Calculated properties

The reaction SiH3(NSi2H6) → SiH3* + NSi2H6* (dissociative adsorption) on bare m-HfO2(-111) (A_cell = 1.31 nm²) was studied in r²SCAN+rVV10, where its position of the slab's highest filled level on the vacuum scale prior to the reaction step equals -6.86 eV, its slab ε_LUMO referenced to the vacuum level (before reaction) equals -2.34 eV and its outward dipole change Δμ per cell (TS − initial surface) equals -0.25 e Å. The etch step (*Br)(*O)(*OH)2AlBr2 → the surface without it + AlBr3(g) (AlBr3 leaving; once the site has reacted with 3 HBr) on amorphous Al2O3 with no adsorbates or capping groups (at the Al that starts bonded to O at 1.86, O at 1.92, O at 1.96, Br at 2.42, Br at 2.60 and Br at 2.65 Å, whose 1.92 Å bond breaks, whose 1.86 Å bond breaks, whose 1.96 Å bond breaks, 1.11 nm² cell) was studied in rev-vdW-DF2//r²SCAN+rVV10 (remark: not checked against measurements; one patch of a glass that a learned potential made; the products lie above the transition state; the saddle covers only part of the step; the saddle may be that of another motion), where its activation energy Ea equals 1.00 eV and its max(E_later − E_earlier) over all pairs of states on the reaction pathway, desorption included equals 2.49 eV. the reaction Ru(EtCp)2(g) + AlH3(N(CH3)3)(g) → RuAl(s) + 23/18 EtCpH(g) + 1/18 N(CH3)3(g) + 17/18 CH3NCH2(g) + 3 C2H4(g) (EtCpH: 1-ethylcyclopentadiene) was studied in RPBE//rev-vdW-DF2 (remark: this method missed its lab check, putting depositions too far uphill), where its ΔE_elec of reaction equals 0.11 eV, its reaction free energy ΔG(T = 200 °C, pi = 1 bar for each gas) equals -2.70 eV, its reaction free energy ΔG(T = 300 °C, pi = 1 bar for each gas) equals -3.27 eV and its reaction free energy ΔG(T = 400 °C, pi = 1 bar for each gas) equals -3.83 eV. Within harmonic transition-state theory on RPBE//rev-vdW-DF2, the reaction SiCl3OH* → SiCl3* + OH* on Si-terminated Mo3Si(110) precovered with 11.8 O per nm² (1.35 nm² cell) (remark: the layer has a lower arrangement that the search missed; the surface itself rearranges; only an estimate, as no saddle converged) is found to have a log10(sr) at 300 °C, with sr the reactive sticking coefficient without blocking by the layer of -26.8. Within r2SCAN, a silicon monovacancy near the interface of Al2O3 with the (001) face of silicon (site coordinated to 4 Si in the Si layer, 8.6 Å below its upper (001) interface with Al2O3 (interface 1)) (remark: one site in one model; the defect moves or rebonds away from this site; the same calculation in HSE06 missed its lab check) is found to have an effective correlation energy U_eff at charge state -2 of 0.77 eV. Within r2SCAN, the Pt-Al compound PtAl2 in Fm-3m, #225 (fluorite structure, uniaxial compression along [110], other stress components relaxed) (remark: not checked against measurements; approximate; only a few wavevectors were tested) is found to have a soft-phonon-limited theoretical strength (true stress) of 3.72 GPa and an engineering compression strain at which the crystal first becomes unstable of 5.3 %. Within RPBE//rev-vdW-DF2, the reaction 2 WOCl4(g) + 3 SiH4(g) → W(s) + WO2Cl2(g) + 3 SiCl2(g) + 6 H2(g) (remark: this method missed its lab check, putting depositions too far uphill) is found to have a ΔE_elec of reaction of 1.20 eV, a reaction free energy ΔG(T = 200 °C, pi = 1 bar for each gas) of -2.35 eV, a reaction free energy ΔG(T = 300 °C, pi = 1 bar for each gas) of -3.02 eV and a reaction free energy ΔG(T = 400 °C, pi = 1 bar for each gas) of -3.69 eV. Zn on Si's site in β-Si3N4 in P63/m (neutral, 2 unpaired electrons) was studied in PBEsol (remark: its small supercell probably lowers the symmetry; the force constants are rough; sensitive to a small gap between the defect's levels), where its on-site force constant of Zn along the softest direction equals 10.8 eV/Å², its on-site force constant of Zn along the intermediate principal axis equals 15.7 eV/Å² and its on-site spring constant k_max of zinc in the direction of greatest stiffness equals 18.8 eV/Å². Ru interstitial inside the layer of free-standing monolayer 2H-WSe2 was studied in rev-vdW-DF2 (remark: the same atoms are lower as another defect; not checked against measurements), where its ΔHf for q = 0 with hcp Ru as the reservoir equals 4.62 eV. the gas-phase protolysis NbClF4 + HCl → NbCl2F3 + HF was studied in transition-state theory with Eckart tunneling on ωB97M-V//ωB97X-D3(BJ) (remark: this method missed its lab check on rates), where its log10 of the high-pressure-limit rate constant (cm³ molecule⁻¹ s⁻¹) at 100 °C equals -17.9, its log10 of the high-pressure-limit rate constant (cm³ molecule⁻¹ s⁻¹) at 200 °C equals -16.9, its log10 of the high-pressure-limit rate constant (cm³ molecule⁻¹ s⁻¹) at 300 °C equals -16.3 and its log10 of the high-pressure-limit rate constant (cm³ molecule⁻¹ s⁻¹) at 400 °C equals -15.8. The S primary knock-on atom (PKA) in WS2 (tungsten sulfide) (2H, 3-fold W-coordinated, 168 atoms at 0 K, r2SCAN+rVV10 cell, knock-on direction ~3° off [11-20], 47° off a bond direction, 0.2 Å miss distance to the S atom 3.2 Å downstream, E_PKA = 24.8 eV, one trajectory) was studied in r²SCAN molecular dynamics, where its recoil atom displacement after 444.04 fs equals 3.40 angstrom and its recoil atom displacement after 664.99 fs equals 2.82 angstrom. Within HSE06 on r²SCAN geometries, an O vacancy holding one H (charge 0; as H on metal; the missing O was bonded to 2 Ga and 1 Zn; nearest metals Ga at 1.7 Å, Ga at 1.8 Å, Zn at 2.0 Å, Zn at 3.8 Å and In at 3.8 Å) in InGaZnO4 in the amorphous phase (remark: not checked against measurements; a learned potential made the glass; it may ionize in a larger cell; this form is never the stable one in HSE06) is found to have an rms width of the whole ESR spectrum from In, Ga and H hyperfine coupling of 87.5 mT, a second-moment width √M2 of the full In, Ga and H ESR hyperfine envelope omitting the nucleus with the largest share of M2 of 7.0 mT and a normalized participation ratio of the spin density (~170-atom cell) of 0.032. Within HSE06 on r²SCAN+rVV10 geometries, AlN, layered hexagonal, buckling suppressed by constraint, cation-site dopants Mg (8.33%) and Zr (8.33%) (in-plane lattice fixed to that of wurtzite (0001) at +2% biaxial strain, one Al40Mg4Zr4N48 special quasirandom structure) (remark: this method missed its lab check) is found to have a calculated Eg (counting any defect levels) of 2.8 eV. The band of the antisymmetric deformation of GeH3 bonded to Ge (2 modes per cell) at the reacting site before the step GeH3* → GeH* + H2(g) (at the two atoms of one dimer (Ge-GeH3 and Ge-H)) on Ge(001)-(2×1) surface terminated with hydrogen except at the reaction site (2.6 nm² per periodic cell) was studied in PBEsol (remark: not checked against measurements), where its IR band intensity per simulation cell (electric field along the surface normal) equals 0.6 km/mol. Within optB88-vdW//rev-vdW-DF2, the reaction MoO2I2(g) → Mo(s) + I2(g) + O2(g) (remark: this method missed its lab check, putting depositions too far uphill) is found to have a ΔE_elec of reaction of 5.64 eV, a reaction free energy ΔG(T = 200 °C, pi = 1 bar for each gas) of 5.05 eV, a reaction free energy ΔG(T = 300 °C, pi = 1 bar for each gas) of 4.93 eV and a reaction free energy ΔG(T = 400 °C, pi = 1 bar for each gas) of 4.81 eV. Within LAK on r²SCAN geometries, an O atom (bonded to 2 In and 1 Ga; 3.24 Å from the defect) at an O vacancy (charge +2; the missing O was bonded to 4 In; nearest metals In at 2.2 Å, In at 2.4 Å, In at 2.5 Å, In at 2.8 Å and Zn at 3.3 Å) in amorphous In-Ga-Zn-O (In:Ga:Zn = 3:1:1) (remark: such values missed their lab check; a learned potential made the glass; includes a lasting rearrangement of the glass) is found to have a ¹⁷O quadrupolar coupling constant C_Q of 3.29 MHz. A random distribution of Sn on the Si sublattice of CoSi2 (cobalt silicide) in Fm-3m, #225 (defect-to-lattice-site ratio 5.8:100, corresponding to 9% of the silicon positions) was studied in PBEsol, where its shortest Sn–Sn distance equals 2.80 angstrom, its smallest separation between any tin atom and its nearest cobalt neighbour equals 2.38 angstrom, its smallest separation between any tin atom and its nearest silicon neighbour equals 2.67 angstrom, its shortest Co–Co distance equals 3.47 angstrom, its smallest separation between any cobalt atom and its nearest silicon neighbour equals 2.20 angstrom and its shortest Si–Si distance equals 2.55 angstrom. Within B3LYP-D4/C-PCM with 12 explicit outer waters, [Ti(C2O4)2(OH)(H2O)]− in water (octahedral, singlet, ligand bound by 4 carboxyl O; ligand, in any protonation state: oxalate) is found to have an average Ti–O(carboxyl) bond length of 2.022 angstrom, a mean Ti–O(hydroxo) distance of 1.758 angstrom, a mean Ti–O(H2O) bond length of 2.005 angstrom, a number of H-bonds donated by the solute to the outer waters of 3 and a number of solute–outer water hydrogen bonds with the solute as acceptor of 7. Within PBEsol, interphase-boundary diffusion of Re along coincidence-matched Ru(0001)/Ti-terminated TiN(111) (16:13 coincidence cell, rotation angle 13.9°, TiN strained by 0.3% and 0.3%) (remark: the same calculation in r2SCAN missed its lab check; an idealized interface) is found to have an E_seg relative to the most stable bulk Ru site (negative = bound) of -0.06 eV. the reaction Ti(CH3)(Cp)* → Ti(Cp)* + CH3* on Si/Ti-terminated C54-TiSi2(131) (axes a < b < c) was studied in r²SCAN+rVV10//rev-vdW-DF2 (remark: the same calculation in rev-vdW-DF2 missed its lab check), where its activation barrier relative to the adsorbed reactant equals 1.16 eV. the aqueous reaction Si(OH)3-NH2 + HF2⁻ (Si–N scission, SiN_x cluster model) (no extra explicit H2O, [etchant] = 1 M, associative mechanism) was studied in ωB97M-V/C-PCM//B3LYP-D4 (remark: this method missed its lab check; with so few waters the barrier may be far off; ωB97M-V's Si-N barriers are far below those from measured etch rates), where its Gibbs free energy of activation ΔG‡ at 25 °C for the greatest climb from the reactants or any previously reached minimum equals 52.5 kJ mol⁻¹ and its common logarithm of the transition-state theory (TST) rate per bond per second in 1 molar etchant at 25 °C equals 3.6. Within ωB97M-V//ωB97X-D3(BJ), the reactant adduct in the vapor-phase protolysis step Hf(CH3O)(OH)3 + H2O → Hf(OH)4 + CH3OH (singlet spin state) (remark: not checked against measurements) is found to have a relative enthalpy ΔH at 298 K (isolated reactants taken as zero) of -50.3 kJ mol⁻¹. Ge on Y's site next to Zr on Y's site in cubic Y2O3 in Ia-3 (charge 0, on the Y site with 6 O at 2.28 Å and the Y site with 6 O at 2.25 to 2.33 Å, atom: Zr with 6 O at 2.00 to 2.30 Å, part of the defect) was studied in r²SCAN ΔSCF (remark: such values missed their lab check, which had only other elements), where its Zr 3d BE shift referenced to the zirconium-on-yttrium defect with charge +1 equals -0.71 eV, its initial-state component of the Zr 3d XPS chemical shift, referenced to zirconium substituting for yttrium in the +1 charge state equals -0.66 eV and its core-hole screening contribution to the Zr 3d binding-energy shift with respect to substitutional Zr_Y with charge +1 equals -0.05 eV. Within r²SCAN on r²SCAN+rVV10 geometries, a surface In atom (bonded to 3 P, and to C of the adsorbate; level with the adsorbate-free surface's top heavy atom) beside the adsorbed product of the step ZnEt2 → ZnEt* + Et* on bare InP (110) substrate (areal coverage of 0.68 per square nanometer) (remark: the product may have lower forms) is found to have a ground-state q_Bader(In) of 1.00 e and a Bader charge of In with the core hole (hole charge included) of 1.19 e.